Simulation summary

| crystal | space group | case | method | remark | result |
|---|---|---|---|---|---|
| elementary step CH$_{2}$* + * → CH* + H* on NiAl(100) with Al termination | - | - | r2SCAN+rVV10//rev-vdW-DF2 | not checked against measurements | surface reaction energy ΔE, each adsorbate in its own cell 0.01 eV |
| zircon (ZrSiO$_{4}$) | - | P dopant on a Si site (P$_{Si}$), charge -1, atom: O with 1 P at 1.56 Å and 2 Zr at 2.22 to 2.26 Å, 1.6 Å from the defect | r2SCAN meta-GGA | - | QTAIM atomic charge of O in the ground state -1.47 e; change in O Bader charge relative to the perfect crystal 0.01 e |
| Si$_{3}$H$_{8}$/TaSi$_{2}$(10$\bar{1}$2) (Si termination, N(CH$_{3}$)$_{2}$ precoverage 3.9 nm⁻²) | - | 1.53 nm² of surface per periodic cell | rev-vdW-DF2 | this method missed its lab check on clean surfaces; an adsorbed state may be short-lived; it may split as it lands; it binds differently on the clean surface | ΔΔE_ads vs. clean surface (positive = weaker binding) 0.71 eV |
| additional silver atom in the amorphous W$_{64}$B$_{20}$N$_{16}$ matrix | - | relaxation started from the biggest holes in the network, averaged over sites | RPBE on r2SCAN geometries | not checked against measurements; a learned potential made the glass; the glass settled further at some sites | solution energy relative to bulk Ag 1.98 eV |
| bare Ir(111) | - | Cl atom (bonded to W, and to Ir of the surface; Cl-W 2.55 Å, Cl-surface Ir 2.40 Å; one of 2 alike) of intact adsorbed WOCl4, coverage 0.98 per nm² | r2SCAN on r2SCAN+rVV10 geometries | partly dissociated, with a bond stretched by over 18%; at best metastable, as a reacted form is lower | Q$_{Bader}$ of Cl (ground state) -0.44 e; Bader charge on core-ionised Cl, counting the hole's positive charge 0.02 e; Bader electrons gained by the adsorbate upon core-hole creation (overestimates the charge transfer) 0.69; full span of initial-state Cl 2p3/2 XPS shifts within the set of like atoms (highest − lowest) 0.44 eV |
| amorphous In-Ga-Zn oxide (In:Ga:Zn = 2:1:2) | - | O atom (bonded to 1 In and 2 Zn; 3.87 Å from the defect) at an O vacancy (charge +2; the missing O was bonded to 1 In, 1 Ga and 1 Zn; nearest metals Ga at 1.9 Å, Zn at 2.0 Å, In at 2.6 Å, Ga at 3.3 Å and Ga at 3.3 Å) | r2SCAN meta-GGA | not checked against measurements; a learned potential made the glass; includes a lasting rearrangement of the glass; without the cell's charged background, about 0.2 eV higher per unit of positive charge; with the core hole its sign may differ | O 1s BE shift (initial state only) vs. mean O BE of the defect-free film -0.18 eV; O 1s BE shift (initial state only, same atom, defective minus pristine) 0.08 eV |
| a single Mo adatom on two layers of pseudomorphic Ti on Ta(110) | - | - | transition-state theory on PBEsol | not checked against measurements; the program warned about an electronic state; the added element's arrangement is assumed | single-path hopping rate in the most favorable direction at 25 °C 26000 s⁻¹; single-path hopping rate in the most favorable direction at 100 °C 1.2e+06 s⁻¹; single-path hopping rate in the most favorable direction at 250 °C 8.8e+07 s⁻¹; single-path hopping rate in the most favorable direction at 400 °C 9.7e+08 s⁻¹ |
| amorphous Al2O3 with 7.2 OH per nm² | - | C atom (bonded to 3 H and C; one of 8 alike) of intact adsorbed Ti(OiPr)4, coverage 0.45 per nm² | HSE06 ΔSCF on r2SCAN+rVV10 geometries | not checked against measurements; one small patch, and a learned potential made the glass; the surface is metastable, as it has a lower form; a bond of the surface opens | core-level C 1s binding-energy shift (relative to C bonded to 3 H and C in gaseous Ti(OiPr)4) -0.02 eV |
| zircon-type hafnium orthosilicate | - | F–Ti complex (F$_{O}$–Ti$_{Hf}$), charge -1, spin 1, about Cs symmetry, nucleus: O with 1 Si at 1.60 Å, 1 Hf at 2.17 Å and 1 Ti at 2.19 Å, 2.19 Å from the atom with the most spin, mean of 2 alike | PBEsol on HSE06 geometries | - | a$_{iso}$(¹⁷O) 4.80 MHz; anisotropic ¹⁷O hyperfine coupling constant b (A∥ = a + 2b) 0.37 MHz; ¹⁷O nuclear quadrupole coupling e²Qq/h -2.51 MHz; integrated spin magnetization in the atom's Voronoi volume 0.025 electrons |
| Hf$_{0.5}$Zr$_{0.5}$O$_{2}$:(Y,V) in the polar Pca2₁ phase, on 9.38% and 9.38% of cation sites respectively | - | cell and ions relaxed to zero stress, single Hf$_{13}$Zr$_{13}$Y$_{3}$V$_{3}$O$_{64}$ SQS cell, single-domain state, 1 along the long axis, 3 along P measured from the fluorite phase | r2SCAN+rVV10 | not checked against measurements; the polar phase is strongly distorted | stiffness matrix element C44 54 GPa; stiffness matrix element C55 15 GPa; stiffness matrix element C66 68 GPa |
| clean ZrN(100) surface with an adsorbed Bi_4 cluster | - | adsorbed without reacting with the surface | r2SCAN+rVV10 | this method missed its lab check; the program warned about an electronic state | heaped or upright minus flat-lying energy difference 0.55 eV |
| zinc-blende GaP | F-43m | P on Ga's site, charge 0, C3v symmetry, local vibrational mode: the highest of 3, 2-fold degenerate | HSE06 at r2SCAN's lattice | - | harmonic vibrational frequency (64-site supercell, single k-point) 473 cm^-1 |
| gaseous Ni(tmeda)(OOH)Cl | - | tmeda: tetramethylethylenediamine | PW6B95-D3(BJ)//ωB97X-D3(BJ) | - | E$_{S}$ − E$_{T}$ 31.6 kJ/mol |
| cyclo[CH(SiH$_{2}$)CHCHCHCH]* + * → cyclo[CH(SiH)CHCHCHCH]* + H* on Mo/Si-terminated MoSi$_{2}$(110) of the tetragonal polymorph | - | - | optB88-vdW//rev-vdW-DF2 | the same calculation in rev-vdW-DF2 missed its lab check | activation barrier relative to the adsorbed reactant 0.28 eV |
| clean (10$\bar{1}$0)-oriented AlN surface | - | reaction NH3(g) → NH2* + H* (dissociative adsorption; NH2 goes to the Al atom and H to the N atom) at two top atoms that face each other across a trough (bare Al and bare N), cell cross-section 1.23 nm² parallel to the surface | ωB97M-V//r2SCAN+rVV10 | r2SCAN+rVV10 missed its lab check on barriers | ΔE‡ (from the adsorbed state) 0.24 eV; relative energy of the transition state (zero = separated reactants) -1.65 eV; E$_{a}$,rev 0.41 eV |
| molybdenum monophosphide (MoP) | P$\bar{6}$m2, No. 187 | vacancy-assisted W migration, substitutional on the Mo site, paired with V_Mo | PBEsol on r2SCAN geometries | not checked against measurements; a structure wasn't relaxed in its final electronic state; activation energies built on it missed their lab check | E$_{m}$ in the (001) plane 4.50 eV; upper bound on the 3D migration barrier 5.89 eV; energy of the highest solute–vacancy exchange transition state above the lowest-energy solute–vacancy pair 4.50 eV |